Computed values

Crystal; System; Method; Remark; Result
amorphous In-Zn-O with In:Zn = 1:2; "Zn atom (bonded to 4 O; 3.24 Å from the defect) at an O vacancy (charge +2; the missing O was bonded to 2 In and 2 Zn; nearest metals Zn at 2.2 Å, In at 2.5 Å, In at 2.6 Å, Zn at 2.7 Å and Zn at 3.1 Å)"; r2SCAN; "such values missed their lab check; a learned potential made the glass"; "quadrupole coupling C_Q of ⁶⁷Zn -11.3 MHz; field-gradient asymmetry η 0.75"
amorphous In-Zn-O with In:Zn = 1:5; "Zn atom (bonded to 4 O; 3.95 Å from the defect) at two interstitial H from a split H2 (charge 0; as one H on metal and a hydroxyl; the metals nearest to either H are Zn at 1.7 Å, Zn at 1.7 Å, Zn at 2.3 Å, Zn at 2.4 Å and Zn at 2.6 Å)"; LAK on r2SCAN geometries; "such values missed their lab check; a learned potential made the glass"; quadrupole coupling C_Q of ⁶⁷Zn -25.9 MHz
amorphous Ga-Zn oxide (Ga:Zn = 1:2); "Zn atom (neighbours O at 1.93, 1.94 and 2.00 Å; H at 1.69 Å; nearest metal Ga at 2.90 Å; 1.69 Å from the defect) at interstitial H (charge -1; as H on metal; nearest metals Zn at 1.7 Å, Ga at 1.8 Å, Ga at 2.7 Å, Zn at 2.8 Å and Zn at 3.0 Å)"; LAK on r2SCAN geometries; "such values missed their lab check; a learned potential made the glass; usually not the lowest form at this charge; includes a lasting rearrangement of the glass"; "quadrupole coupling C_Q of ⁶⁷Zn 12.2 MHz; field-gradient asymmetry η 0.80"